Computed values

MgSO4 (I41/amd), (110) surface, 9.3 Å film by HSE06 → surface formation energy 0.38 J m⁻²